First-principles data

transition-state theory on rev-vdW-DF2//r2SCAN+rVV10 predicts that the reaction CCTBA → Co2(CO)6* + C6H10* (CCTBA = dicobalt hexacarbonyl tert-butylacetylene) at a full inhibitor layer of butanethiol (bound by BuSH → C4H9S* + ½ H2; 5.6 per nm²) on bare TiN(100) (1.78 nm² cell, gas at 10 Pa) (remark: not checked against measurements; a structure isn't fully relaxed; a surface atom is drawn up, over an unknown barrier; from a constrained structure, not a true saddle; its electronic state is in doubt; the final products' energy is unknown; the reference layer relaxed to a lower form; with estimated vibrations) has a log10 of the net rate per site in s⁻¹, ignoring competing reactions (150 °C) of -80.0, a log10 of the net rate per site in s⁻¹, ignoring competing reactions (250 °C) of -65.2 and a log10 of the net rate per site in s⁻¹, ignoring competing reactions (350 °C) of -55.0.
transition-state theory on HSE06-D3(BJ)//r2SCAN+rVV10 gives the reaction [C2F3O2]* + HfCp(NMe2)3 → NMe2* + [C2F3O2]Hf(C5H5)(NMe2)2 (HfCp(NMe2)3 = (cyclopentadienyl)tris(dimethylamido)hafnium) at a full inhibitor layer of CF3COOH (bound by CF3COOH + OH* → C2O2F3* + H2O; 3.4 per nm²), less one molecule per cell, on OH-terminated amorphous SiO2 (4.1 OH nm⁻²) (1.45 nm² cell, gas at 10 Pa) (remark: not checked against measurements; one patch of a glass that a learned potential made; the slab has a lower form; with estimated vibrations) a log10 of the rate constant of the reaction from the adsorbed state in s⁻¹ (250 °C) of -5.6.
transition-state theory on optB88-vdW//r2SCAN+rVV10 gives dicarbonyl(cyclopentadienyl)cobalt adsorbed on a full inhibitor layer of acetic acid (bound by AcOH → C2H3O2* + ½ H2; 6.7 per nm²), less one molecule per cell, on clean copper (111) surface (1.48 nm² cell) (remark: not checked against measurements; with estimated vibrations) a Arrhenius activation energy of molecular desorption (250 °C) of 0.67 eV, a log10 of the rate constant of molecular desorption in s⁻¹ (150 °C) of 9.2, a log10 of the rate constant of molecular desorption in s⁻¹ (250 °C) of 10.7 and a log10 of the rate constant of molecular desorption in s⁻¹ (350 °C) of 11.8.
transition-state theory on optB88-vdW//r2SCAN+rVV10 predicts that the reaction O-H* + HfCl4 → O-HfCl3* + HCl at a full inhibitor layer of (dimethylamino)trimethylsilane (bound by SiMe3(NMe2) + H* → SiC3H9* + C2H7N; 3.1 per nm²), less one molecule per cell, on hydroxyl-covered (-111) face of monoclinic-phase HfO2 with 2.3 singly coordinated and 2.3 bridging OH species per nm² (1.31 nm² cell, gas at 10 Pa) (remark: not checked against measurements; from a constrained structure, not a true saddle; the reference layer relaxed to a lower form; with estimated vibrations) has a log10 of the net rate per site in s⁻¹, ignoring competing reactions (150 °C) of -2.3, a log10 of the net rate per site in s⁻¹, ignoring competing reactions (250 °C) of 0.8 and a log10 of the net rate per site in s⁻¹, ignoring competing reactions (350 °C) of 2.8.
transition-state theory on optB88-vdW//r2SCAN+rVV10 gives the reaction RuO4 → RuO3* + O* at a full inhibitor layer of butanoic acid (bound by nPrCOOH → C4H7O2* + ½ H2; 6.3 per nm²) on clean ruthenium (0001) surface (1.57 nm² cell, gas at 10 Pa) (remark: not checked against measurements; from a constrained structure, not a true saddle; the adsorbed precursor is ionized, so this holds only at about one per cell; the inhibitors move aside, over an unknown barrier; the rate leaves out the wait in a deeper state, so may be far too fast; the top may be a constrained point on the way into the layer; with estimated vibrations) a log10 of the rate constant of the reaction from the adsorbed state in s⁻¹ (250 °C) of -13.2.
transition-state theory on rev-vdW-DF2//r2SCAN+rVV10 gives the reaction [C6H5O]* + MoCl5 → Cl* + [C6H5O]MoCl4* at a full inhibitor layer of phenol (bound by phenol → C6H5O* + ½ H2; 2.7 per nm²) on clean tungsten (110) surface (1.48 nm² cell, gas at 10 Pa) (remark: not checked against measurements; with estimated vibrations) a log10 of the rate constant of the reaction from the adsorbed state in s⁻¹ (400 °C) of 12.6, a log10 of the reverse rate constant in s⁻¹ (400 °C) of 1.3 and a log10 of the reaction probability per collision (400 °C) of 0.0.
RPBE//r2SCAN+rVV10 gives the reaction Hf(MeCp)2Me2 → HfC12H13* + H* + CH3* + CH3* (in which further bonds part too; Hf(MeCp)2Me2 = dimethylbis(methylcyclopentadienyl)hafnium) on clean molybdenum (110) surface (1.12 nm² cell) (remark: not checked against measurements; other bonds change too) a reaction energy (from the separated reactants to the adsorbed products) of -0.67 eV.
transition-state theory on optB88-vdW//r2SCAN+rVV10 gives tetrakis(ethylmethylamido)hafnium adsorbed on dimerized Si(100)-(2×1) slab bearing one OH per dimer along one side of the row and one H per dimer along the other (1.18 nm² cell) (remark: not checked against measurements; crowded by its periodic images) a Arrhenius activation energy of molecular desorption (250 °C) of 1.42 eV, a log10 of the rate constant of molecular desorption in s⁻¹ (150 °C) of 5.2, a log10 of the rate constant of molecular desorption in s⁻¹ (250 °C) of 8.5, a log10 of the rate constant of molecular desorption in s⁻¹ (350 °C) of 10.6 and a log10 of the rate constant of molecular desorption in s⁻¹ (450 °C) of 12.2.
optB88-vdW//r2SCAN+rVV10 gives the reaction MoO2Cl2 → MoO2Cl2* (between the inhibitors) at a full inhibitor layer of butanethiol (bound by BuSH → C4H9S* + H*; 4.4 per nm²), less one molecule per cell, on pristine NiSi(010) in the Pnma setting, where b is the smallest lattice parameter (1.13 nm² cell) (remark: not checked against measurements; other bonds change too; the reference layer relaxed to a lower form; the slab has a lower form) a reaction energy (from the separated reactants to the adsorbed products) of -2.13 eV.
RPBE//r2SCAN+rVV10 predicts that the reaction Hf(NMe2)4 → C8H23HfN4* + H* (by C-H scission; Hf(NMe2)4 = tetrakis(dimethylamido)hafnium) on RuO2 (110), bare (1.18 nm² cell) (remark: r2SCAN+rVV10 missed its lab check on barriers; its electronic state is in doubt; r2SCAN+rVV10's magnetism here may be an artefact) has an activation barrier (from the adsorbed state) of 0.26 eV and a transition-state energy (relative to the separated reactants) of 0.01 eV.
transition-state theory on optB88-vdW//r2SCAN+rVV10 predicts that tetrakis(dimethylamido)hafnium adsorbed on a full inhibitor layer of (dimethylamino)trimethylsilane (bound by SiMe3(NMe2) → SiC5H14N* + H*; 2.7 per nm²) on clean CoSi2(111) terminated by a Si-Co-Si trilayer (1.10 nm² cell, gas at 10 Pa) (remark: not checked against measurements; with estimated vibrations) has a log10 of the equilibrium fractional coverage by the intact molecule, ignoring reactions (250 °C) of -6.6.
r2SCAN+rVV10 predicts that bis(ethylcyclopentadienyl)manganese adsorbed on amorphous Si3N4 surface with 4.3 NH2 nm⁻² and 4.3 NH nm⁻² (1.16 nm² cell) (remark: crowded by its periodic images; includes a change of spin, on which the methods differ by about 1 eV; one patch of a glass that a learned potential made; the slab has a lower form) has a shortest distance from the molecule's C to the surface's H of 2.23 Å and a net Bader charge of the adsorbed molecule of -0.01 e.
transition-state theory on HSE06-D3(BJ)//r2SCAN+rVV10 gives the reaction [C6H6N]H* + Hf(NMe2)4 → [C6H6N]Hf(NMe2)3* + HNMe2 (Hf(NMe2)4 = tetrakis(dimethylamido)hafnium) at a full inhibitor layer of aniline (bound by aniline → aniline*; 0.9 per nm²) on fluorine-functionalized amorphous Al2O3 at a coverage of 7.2 F/nm² (1.11 nm² cell, gas at 10 Pa) (remark: not checked against measurements; an unconfirmed saddle; one patch of a glass that a learned potential made; the slab has a lower form; with estimated vibrations) a log10 of the net rate per site in s⁻¹, ignoring competing reactions (150 °C) of 4.1, a log10 of the net rate per site in s⁻¹, ignoring competing reactions (250 °C) of 4.0 and a log10 of the net rate per site in s⁻¹, ignoring competing reactions (350 °C) of 3.1.
transition-state theory on optB88-vdW//r2SCAN+rVV10 gives tricarbonyl(trimethylenemethane)ruthenium adsorbed on a full inhibitor layer of (dimethylamino)trimethylsilane (bound by SiMe3(NMe2) → SiC5H14N* + ½ H2; 1.9 per nm²), less one molecule per cell, on clean iridium (111) surface (1.59 nm² cell) (remark: not checked against measurements; with estimated vibrations) a Arrhenius activation energy of molecular desorption (250 °C) of 1.08 eV, a log10 of the rate constant of molecular desorption in s⁻¹ (150 °C) of 5.9, a log10 of the rate constant of molecular desorption in s⁻¹ (250 °C) of 8.4 and a log10 of the rate constant of molecular desorption in s⁻¹ (350 °C) of 10.1.